(11-20) InGa3P4 surface in P3m1, 5.9-Å-thick slab / DFT (r2SCAN) / ionization potential 5.8 eV
(10-10) hexagonal cadmium sulphide surface, 10.7-Å-thick slab / DFT (LDA) / surface energy 0.5 J/m²
MgZnSn2O6 in R3, neutral Mg-on-Zn antisite, periodic cell with 40 atoms / DFT (PBE) / largest shift of a host atom 0.032 Å
SnSi4C5 in Cm, B substituting for C (site 5 of 5), 1 in 15 / DFT (PBE) / substitution energy 1.6 eV
Ti4N4Cl3Br in Fmm2, 2D slab, 2 layers thick / r²SCAN+D3(BJ)-ATM (remark: doubtful) / electron affinity 6.1 eV
HfZrTi6N8 in P2/m / PET-MAD-S 1.6 (machine-learned potential) / bulk modulus 243 GPa
MnFe2Co4Ni5 in Pmmm, Cu on the Co site (next to 4 Fe and 8 Ni), 12.5% Cu doping / DFT (PBEsol) / lattice constant a 3.475 Å / lattice constant b 3.515 Å / lattice constant c 10.42 Å / mean distance from the doped site to its 12 nearest neighbours 2.479 Å / change in volume per atom 0.363 %
MnCdV2O7 in C2 / DFT (PBE) (remark: doubtful) / lattice constant b 8.822 Å
CrAsSe4 in P2/m, 2D slab, 2 layers thick / rev-vdW-DF2 / mean distance to the nearest neighbour 2.483 Å / height between the outermost atoms 8.732 Å / mean spacing of the layers 5.742 Å
NaLiTaNbO6 in R3 / MACE-MPA-0 (machine-learned potential) / shear modulus (Hill average) 56.48 GPa / Young's modulus (Hill average) 142.2 GPa / elastic constant C11 182.2 GPa / elastic constant C12 49.22 GPa / elastic constant C13 56.72 GPa / elastic constant C33 195.1 GPa
Sn3S2Se4 in R3, sheet, 1 layer / HSE06@PBE / calculated smallest direct gap 2.061 eV
Ge2CO2 in I-4m2, 2D slab, 2 layers thick / SCAN / ionization potential 7.8 eV